Simulation summary

Q: What does r2SCAN give for Mg2Au2Al in P4/mbm?
A: The Au 5d orbital occupancy per atom is 9.7, the barycentre of the filled part of the Au 5d band referenced to the Fermi energy is -5.43 eV, the Al 3p orbital occupancy per atom is 2.8 and the barycentre of the filled part of the Al 3p band referenced to the Fermi energy is -3.41 eV.